1. Mn diffusion along the Σ5 (310)[001] symmetric tilt grain boundary in fcc Rh: r²SCAN (remark: this method missed its lab check) migration barrier of the pair of substitutional Mn and a vacancy on Rh sites (along [001]) 0.99 eV, migration barrier of the pair of substitutional Mn and a vacancy on Rh sites (along [1-30]) 1.12 eV, migration barrier of the Mn interstitial or interstitialcy (along [001]) 0.54 eV, migration barrier of the Mn interstitial or interstitialcy (along [1-30]) 0.57 eV